When Ti$_5$SiMo$_2$Ru$_4$ (I4/mmm) is calculated with WC (remark: doubtful: it includes the strain energy of another functional's geometry), the energy relative to the composition-weighted average of Ti$_3$MoRu$_2$ and Si$_3$MoRu$_2$ in their P4/mmm forms is -35.89 meV per atom.